{"formula": "tetragonal BaZnPF", "sg": "No. 129", "case": "substitutional Li on the Zn site (Li_Zn), under the most favorable growth conditions for the defect", "xc": "r2SCAN with HSE06 band edges", "formation energy with Fermi level in mid gap [eV]": -0.10}
{"formula": "TiRhPdSn", "sg": "I-4m2", "xc": "r2SCAN", "Curie temperature [K]": 111, "mean field temperature [K]": 117, "Curie Weiss temperature [K]": 117, "magnon bandwidth [meV]": 81}
{"formula": "tetragonal K5PdAuO2", "sg": "No. 123", "case": "Mössbauer hyperfine parameters of 197Au", "xc": "r2SCAN+rVV10", "quadrupole splitting (Au) [mm/s]": -0.04, "field gradient Vzz (Au) [×10²¹ V/m²]": -0.40, "field gradient's asymmetry (Au)": 0.00}
{"formula": "monoclinic Cs3ZnF6", "sg": "No. 12", "xc": "r2SCAN", "Curie temperature [K]": 92, "mean field temperature [K]": 120, "Curie Weiss temperature [K]": 120, "magnon bandwidth [meV]": 129, "spin wave stiffness [meV Å²]": 833, "exchange stiffness [pJ/m]": 1.6}
{"formula": "NiTe2–single-layer Bi2Te3 interface", "xc": "r2SCAN+rVV10 with HSE06 band edges", "remark": "this method failed a lab check: a barrier's change between two contacts, against spectra", "electron barrier [eV]": -0.579, "hole barrier [eV]": 1.017}
{"formula": "hexagonal Y6PtBi2", "sg": "No. 189", "xc": "r2SCAN+rVV10", "field gradient Vzz (Pt) [×10²¹ V/m²]": 28.0, "field gradient's asymmetry (Pt)": 0.00}
{"formula": "RuIn3 (101)/Ca3BiN (110) heterojunction", "xc": "r2SCAN+rVV10 with HSE06 band edges", "remark": "this method missed its lab check", "valence offset (film less substrate) [eV]": -0.24}
{"formula": "cubic AlSb", "case": "Sb on the Al site (Sb_Al)", "xc": "DD-RSH-CAM", "transition level above valence band (+2/+1) [eV]": 0.58, "transition level below conduction band (+2/+1) [eV]": 1.22, "transition level above valence band (+1/0) [eV]": 0.99, "transition level below conduction band (+1/0) [eV]": 0.81, "transition level above valence band (0/-1) [eV]": 1.74, "transition level below conduction band (0/-1) [eV]": 0.07}
{"formula": "monoclinic MgScVO4", "sg": "No. 12", "xc": "r2SCAN + SOC", "magnetic anisotropy constant [MJ/m³]": 0.088, "magnetic anisotropy energy [meV per magnetic atom]": 0.044}
{"formula": "tetragonal ordered GeTe0.8Se0.2", "sg": "No. 139", "case": "mobile electrons", "xc": "r2SCAN + SOC", "remark": "The undoped crystal's own electrons and holes change the coefficient by 10 μV/K or more up to 10¹⁹ per cm³ at 300 K, up to 10²⁰ at 600 K and up to 10²⁰ at 900 K, and the second set's often at heavier doping and lower temperature too. Those values, of which some even have their sign reversed, hang on the gap, and on giving electrons and holes the same relaxation time. r2SCAN usually makes a gap too narrow. HSE06 gives these bands a gap of 0.25 eV", "highest power factor over relaxation time (600 K) [×10¹⁰ W/(m K² s)]": 120, "highest power factor over relaxation time (900 K) [×10¹⁰ W/(m K² s)]": 220}
{"formula": "LaAu2Al", "sg": "Pnma", "xc": "r2SCAN", "field gradient Vzz (Au) [×10²¹ V/m²]": -19.7, "field gradient's asymmetry (Au)": 0.72}
{"formula": "orthorhombic VIr2Zn2", "sg": "No. 65", "xc": "r2SCAN", "quadrupole coupling size (Ir) [MHz]": 307, "highest NQR line (Ir) [MHz]": 157}
{"formula": "monoclinic Ba8AgAu2P", "sg": "No. 10", "xc": "r2SCAN", "field gradient's asymmetry (Ag)": 0.25, "field gradient Vzz (Au) [×10²¹ V/m²]": -7.08, "field gradient's asymmetry (Au)": 0.80, "quadrupole coupling size (Au) [MHz]": 93.6, "highest NQR line (Au) [MHz]": 51.5}
{"formula": "monoclinic MnCu6Au2", "sg": "No. 12", "xc": "r2SCAN", "quadrupole coupling size (Au) [MHz]": 74.4, "highest NQR line (Au) [MHz]": 40.5}
{"formula": "monoclinic Ba5GaI5", "sg": "No. 12", "xc": "r2SCAN+rVV10", "elastic constant (C25) [GPa]": 0.0}
{"formula": "trigonal W2MoTe4Se2", "sg": "No. 156", "case": "positive charge carriers (holes)", "xc": "r2SCAN + SOC", "remark": "The undoped crystal's own electrons and holes change the coefficient by 10 μV/K or more up to 10¹⁸ per cm³ at 300 K, up to 10¹⁹ at 600 K and up to 10²⁰ at 900 K, and the second set's often at heavier doping and lower temperature too. Those values, of which some even have their sign reversed, hang on the gap, and on giving electrons and holes the same relaxation time. r2SCAN usually makes a gap too narrow. HSE06 gives these bands a gap of 0.38 eV", "highest power factor over relaxation time (300 K) [×10¹⁰ W/(m K² s)]": 2.4, "highest power factor over relaxation time (600 K) [×10¹⁰ W/(m K² s)]": 5.6, "highest power factor over relaxation time (900 K) [×10¹⁰ W/(m K² s)]": 13}
{"formula": "trigonal Ge5As2Te8", "sg": "No. 164", "xc": "HSE06 + SOC", "undoped conductivity over relaxation time (a, 900 K) [×10¹⁸ per Ω m s]": 4.7}
{"formula": "BaMg3TiN4", "sg": "Cm", "case": "O on N's site, site 2a at 0.25 0 0.85, in the growth that favours it most", "xc": "r2SCAN with HSE06 band edges", "remark": "further charges may be stable", "formation energy with Fermi level in mid gap [eV]": -0.15}
{"formula": "orthorhombic AgAu2", "sg": "No. 71", "xc": "r2SCAN", "least unscreened plasma energy over polarisations [eV]": 7.92, "lowest plasmon [eV]": 21.43, "width of hyperbolic range [eV]": 0.00}
{"formula": "Tl2AuAsS4", "sg": "P21/m", "xc": "r2SCAN+rVV10", "field gradient Vzz (Au) [×10²¹ V/m²]": -51.0, "field gradient's asymmetry (Au)": 0.45, "quadrupole coupling size (Au) [MHz]": 674, "highest NQR line (Au) [MHz]": 348}
{"formula": "K2SmMoO4(PO4)", "sg": "Ibca", "case": "at 300 K", "xc": "r2SCAN", "four phonon percent of heat carrying phonons scattering": 20, "tunnelling percent of conductivity": 48}
{"formula": "trigonal KTlIrF6", "sg": "No. 163", "case": "Mössbauer hyperfine parameters of 193Ir", "xc": "r2SCAN", "quadrupole splitting (Ir) [mm/s]": -6.98, "field gradient Vzz (Ir) [×10²¹ V/m²]": -45.2, "field gradient's asymmetry (Ir)": 0.07}
{"formula": "SrAu2Sn2", "sg": "C2/m", "xc": "r2SCAN", "quadrupole coupling size (Au) [MHz]": 103, "highest NQR line (Au) [MHz]": 59.1}
{"formula": "α-quartz SiO2", "case": "substitutional C on the O site paired with substitutional Al on the Si site (C_O–Al_Si)", "xc": "HSE06", "remark": "Al_Si–C_O(+3) may not be converged", "transition level above valence band (+3/+1) [eV]": 2.06, "transition level below conduction band (+3/+1) [eV]": 5.75}